Calculated properties

| crystal | space group | method | result |
|---|---|---|---|
| AlVO$_{3}$ | P2$_{1}$/m | r2SCAN+U | Al 3p orbital occupancy per atom 0.7; band center ε_3p − E$_{VBM}$ of occupied Al states -5.16 eV; V 3d orbital occupancy per atom 3.1; band center ε_3d − E$_{VBM}$ of occupied V states -2.25 eV; O 2p orbital occupancy per atom 5.1; band center ε_2p − E$_{VBM}$ of occupied O states -4.21 eV |
| CuTiTeO$_{6}$ | C2/c | r2SCAN+U | Te 5p orbital occupancy per atom 1.2; band center ε_5p − E$_{VBM}$ of occupied Te states -5.50 eV; O 2p orbital occupancy per atom 5.0; band center ε_2p − E$_{VBM}$ of occupied O states -2.60 eV |
| MgMn$_{2}$V$_{4}$O$_{12}$ | C2 | r2SCAN+U | Mn 3d orbital occupancy per atom 5.1; band center ε_3d − E$_{VBM}$ of occupied Mn states -3.24 eV; V 3d orbital occupancy per atom 3.0; band center ε_3d − E$_{VBM}$ of occupied V states -4.87 eV; O 2p orbital occupancy per atom 4.9; band center ε_2p − E$_{VBM}$ of occupied O states -4.61 eV |
| NiRu2Ir3 | P21/m | r²SCAN | Ni 3d orbital occupancy per atom 8.8; occupied Ni 3d band center relative to the Fermi level -2.10 eV; Ru 4d orbital occupancy per atom 7.2; occupied Ru 4d band center relative to the Fermi level -3.40 eV; Ir 5d orbital occupancy per atom 7.8; occupied Ir 5d band center relative to the Fermi level -3.92 eV |
| La$_{3}$NiSn$_{2}$ | Pnma | r²SCAN | La 5d orbital occupancy per atom 2.1; occupied La 5d band center relative to the Fermi level -1.73 eV; La 4f orbital occupancy per atom 0.1; occupied La 4f band center relative to the Fermi level -1.20 eV; Ni 3d orbital occupancy per atom 8.9; occupied Ni 3d band center relative to the Fermi level -1.63 eV |
| Ti2PtN | Cmcm | r²SCAN | Ti 3d orbital occupancy per atom 2.7; occupied Ti 3d band center relative to the Fermi level -2.71 eV; Pt 5d orbital occupancy per atom 8.9; occupied Pt 5d band center relative to the Fermi level -3.74 eV; N 2p orbital occupancy per atom 4.1; occupied N 2p band center relative to the Fermi level -5.46 eV |
| ScNi$_{2}$B$_{2}$ | C2/c | r²SCAN | Sc 3d orbital occupancy per atom 1.8; occupied Sc 3d band center relative to the Fermi level -2.68 eV; Ni 3d orbital occupancy per atom 8.7; occupied Ni 3d band center relative to the Fermi level -2.90 eV; B 2p orbital occupancy per atom 2.8; occupied B 2p band center relative to the Fermi level -4.47 eV |
| C$_{6}$H$_{8}$N$_{2}$O$_{2}$S | P-1 | r2SCAN+rVV10 | C 2p orbital occupancy per atom 2.5; band center ε_2p − E$_{VBM}$ of occupied C states -5.33 eV; H 1s orbital occupancy per atom 0.6; band center ε_1s − E$_{VBM}$ of occupied H states -5.13 eV; O 2p orbital occupancy per atom 4.6; band center ε_2p − E$_{VBM}$ of occupied O states -3.63 eV |